First-principles data

Q: What does DFT (PBEsol) give for LaYAgMg (P4mm)?
A: The resistivity ρ at 300 K is 57.6 uOhm cm.

Experiment gives NiGe (Pnma) a resistivity of 16 μΩ cm (film, germanide formed on Ge at 300-500 C).
Task: estimate the DFT (r2SCAN) result for MnP-type NiGe.
Answer: resistivity ρ at 300 K 11.0 uOhm cm

Task: estimate the DFT (r2SCAN) result for Cu3BS4 (I-42m).
Answer: resistivity ρ at 300 K 31.4 uOhm cm

Q: What does DFT (r2SCAN) give for BaRhAu2 (R-3m)?
A: The resistivity ρ at 300 K is 29.0 uOhm cm.

Task: estimate the DFT (r2SCAN) result for TaAu5 (P4/mmm) (remark: doubtful).
Answer: resistivity ρ at 300 K 13.3 uOhm cm

Task: estimate the DFT (PBEsol) result for Ni2AuAl (P4/mmm).
Answer: resistivity ρ at 300 K 21.0 uOhm cm

Q: What does DFT (PBEsol) give for Ba2AuCu (Fm-3m)?
A: The resistivity ρ at 300 K is 28.3 uOhm cm.

Task: estimate the DFT (PBEsol) result for Ba3Sr (Cmmm).
Answer: resistivity ρ at 300 K 43.4 uOhm cm

Task: estimate the DFT (PBEsol) result for CaZnPtGe2 (I-4m2).
Answer: resistivity ρ at 300 K 30.7 uOhm cm

Q: What does DFT (r2SCAN) give for MgYNi2P2 (P-3m1)?
A: The resistivity ρ at 300 K is 16.9 uOhm cm.

Q: What does DFT (r2SCAN) give for LaSnO (P4/nmm) (remark: doubtful)?
A: The resistivity ρ at 300 K is 60.2 uOhm cm.

Q: What does DFT (PBEsol) give for ZrAgGa (I4mm)?
A: The resistivity ρ at 300 K is 15.6 uOhm cm.

Task: estimate the DFT (PBEsol) result for Ca2RuZn6 (P-3m1).
Answer: resistivity ρ at 300 K 34.6 uOhm cm

Task: estimate the DFT (PBEsol) result for Mo2RhNi (I4/mmm).
Answer: resistivity ρ at 300 K 19.9 uOhm cm

Task: estimate the DFT (r2SCAN) result for WMoPt2 (Pmm2).
Answer: resistivity ρ at 300 K 17.9 uOhm cm

Q: What does DFT (r2SCAN) give for Y2Pt3AuAl2 (P3m1) (on the lattice of Y2Pt3NiAl2)?
A: The resistivity ρ at 300 K is 19.0 uOhm cm.